Within r2SCAN+rVV10, Rb2ZnBe2Te4 (Ibam) is found to have an elastic shear modulus of 14 GPa and an E-modulus of 35 GPa.
CuAl5O9 (P-3) was studied in HSE06, where its calculated E_gap equals 2.83 eV.